{"compound": "the reaction Cu(CH3N(CH3)CH2C(CH3)O)(dmap)* → Cu(dmap)* + CH3N(CH3)CH2C(CH3)O* on Al-terminated θ-CuAl2(001)", "system": "dmap: 1-dimethylamino-2-propoxide", "method": "harmonic transition-state theory on optB88-vdW//rev-vdW-DF2", "remark": "the same calculation in rev-vdW-DF2 missed its lab check on barriers; a bond is so stretched that an adsorbate may be little more than its pieces; an earlier saddle may be higher", "log10 of the forward rate constant in s⁻¹ (200 °C)": 7.1, "log10 of the forward rate constant in s⁻¹ (300 °C)": 8.1, "log10 of the forward rate constant in s⁻¹ (400 °C)": 8.7}
{"compound": "SiBrN(CH3)2(a) → SiN(CH3)2(a) + Br(a) on the Si-terminated (10-12) face of TaSi2", "method": "harmonic transition-state theory on rev-vdW-DF2", "remark": "this method missed its lab check on barriers", "log10 of the forward rate constant in s⁻¹ (200 °C)": 7.1, "log10 of the forward rate constant in s⁻¹ (300 °C)": 8.2, "log10 of the forward rate constant in s⁻¹ (400 °C)": 9.0, "log10 of the backward rate constant in s⁻¹ (300 °C, per site at unit coverages)": 5.2}